DFT results

| compound | space group | system | method | remark | result |
|---|---|---|---|---|---|
| Zr3FeCu | C2/m | (100) surface, 11.8 Å film | HSE03 | doubtful: it includes the strain energy of another functional's geometry | surface formation energy 1.75 J/m2 |
| Sn5Ge2Si5 | Pm | Ga substituting for Sn (next to 1 Ge and 3 Sn), 1 in 10 | DFT-PBEsol | - | electronic density of states near the Fermi level (within about 0.4 eV) 0.135 states/eV per atom |
| RuCoCu$_{2}$ | P4/mmm | $\mathrm{Mn_{Co}}$ defect, substitution level 1/9 | DFT-PBEsol | - | length of lattice vector a 2.499 Å; unit-cell edge length c 7.594 Å; mean dopant–neighbour distance over the 12 closest atoms 2.540 Å; relative variation of the volume per atom 0.454 % |
| Ba$_{6}$PtAu$_{2}$Zn | R3 | - | DFT-r2SCAN | - | length of lattice vector a 8.168 Å; unit-cell edge length c 22.07 Å |
| TaW$_{2}$Mo | - | thin film exposing the (010) face, slab thickness of about 11 Å, indexed in the ordered cell, Mo atoms nearest the surface replaced with Ru | DFT-PBEsol | - | workfunction 4.68 eV |
| TiCu$_{2}$Al | P6$_{3}$/mmc | (10$\bar{1}$0) surface plane, d$_{slab}$ = 10.6 Å | DFT-HSE06 | - | calculated energy gap 0.00 eV |
| IrIn2 | Fm-3m | - | MS-PBEl | - | electronic density of states near the Fermi level (within about 0.4 eV) 0.473 states/eV per atom |
| Sc$_{5}$Bi | Cmmm | (0 1 0) surface plane, d$_{slab}$ = 7.0 Å | MACE-MPA-0 (machine-learned potential) | - | surface formation energy 1.42 J/m2 |
| MgAg$_{2}$Cu | I4/mmm | (1 0 0) surface plane, d$_{slab}$ = 4.0 Å | DFT-r2SCAN | - | average distance from each atom to its closest neighbor 2.653 Å; slab thickness d between the centres of the outermost atoms 2.752 Å; shortest interatomic distance d$_{min}$ 2.653 Å |
| ordered In$_{0.5}$Ga$_{0.5}$Sb | R3m | $\mathrm{Ga_{In}}$ (q = 0) defect (site 2 of 2), supercell size: 32 atoms | DFT-HSE06 | - | electronic density of states near the Fermi level (within about 0.4 eV) 0.034 states/eV per atom |
| tetragonal SiS$_{2}$ | I$\bar{4}$2d | - | DFT-HSE06 | - | bulk elastic modulus 28 GPa |
| TaNi4Ga | C2/m | (100) surface, 6.4 Å film | HISS | - | calculated energy gap 0.00 eV |
| tetragonal Pt$_{2}$Si | - | $\mathrm{Mg_{Si}}$ defect, substitution level 1/8 | DFT-PBEsol | - | substitutional energy 0.85 eV |
| Zr$_{2}$CuAs$_{4}$ | P$\bar{4}$m2 | $\mathrm{Kr_{i}}$ (q = 0) defect, supercell size: 28 atoms | DFT-HSE06 | - | electronic density of states near the Fermi level (within about 0.4 eV) 0.222 states/eV per atom |
| ordered Ga$_{0.625}$Al$_{0.375}$As$_{0.75}$Sb$_{0.25}$ | Pm | $\mathrm{V_{As}}$ (q = 0) defect (site 6 of 6), 32-atom supercell, elemental reference states | DFT-HSE06 | doubtful: it includes the strain energy of another functional's geometry | formation energy E$_{f}$ 3.75 eV |
| Sn$_{3}$Cu$_{2}$Ag | R$\bar{3}$c | - | PET-MAD-S 1.6 (machine-learned potential) | - | Voigt–Reuss–Hill shear modulus 19.05 GPa; Young's modulus (Voigt–Reuss–Hill average) 52.81 GPa; highest zone-center phonon frequency of the computed cell 217.2 cm^-1; enthalpy of mixing ΔH$_{mix}$ from the P63/mmc end members SnCu and SnAg 21.51 meV atom⁻¹; Poisson's ratio (Voigt–Reuss–Hill average) 0.386 |
| Nb$_{10}$Ge$_{7}$ | P$\bar{3}$1m | $\mathrm{V_{Nb}}$ (q = 0) defect (site 1 of 3), supercell size: 34 atoms | DFT-r2SCAN | - | electronic density of states near the Fermi level (within about 0.4 eV) 0.484 states/eV per atom |
| Cd$_{5}$HgSe$_{4}$Te$_{2}$ | Cm | $\mathrm{As_{Te}}$ defect (next to 3 Cd and 1 Hg), substitution level 1/6 | PET-MAD-S 1.6 (machine-learned potential) | - | substitutional energy 1.18 eV |
| K$_{4}$InBr$_{5}$ | I4/m | (0 0 1) surface plane, d$_{slab}$ = 6.5 Å | DFT-HSE06 | - | surface formation energy 0.09 J/m2 |
| Ga2Al5As7 | Cm | neutral As interstitial, 42-atom cell | DFT-PBEsol | - | net spin magnetic moment per cell 1 μ_B; max. atomic spin moment m$_{s}$ 0.276 μ_B |
| Ti$_{4}$MoIr$_{3}$ | I4/mmm | $\mathrm{Ir_{Mo}}$ (q = 0) defect, supercell size: 32 atoms | DFT-PBEsol | - | electronic density of states near the Fermi level (within about 0.4 eV) 0.848 states/eV per atom |
| ordered Mg$_{0.4}$Hg$_{0.2}$Zn$_{0.4}$Se | R3m | (11$\bar{2}$0) surface plane, d$_{slab}$ = 4.1 Å | r²SCAN+SOC | doubtful: it includes the strain energy of another functional's geometry | surface formation energy 0.31 J/m2 |
| YSi2 | - | (10-11) film, about 8 Å thick | HISS | doubtful | electronic density of states near the Fermi level (within about 0.2 eV) 0.259 states/eV per atom |
| SrNi$_{2}$V$_{2}$O$_{8}$ | R$\bar{3}$ | $\mathrm{S_{O}}$ defect (4-fold site), substitution level 1/32 | PBEsol+DMFT | - | largest local d moment surviving at long times in the paramagnet 1.827 μ_B; largest equal-time local magnetic moment of any d shell 1.879 μ_B |